DFT results

Compound	Space group	Functional	Formation energy [eV per atom]
Ba3InGa2O8	C2/m	r2SCAN meta-GGA	-2.35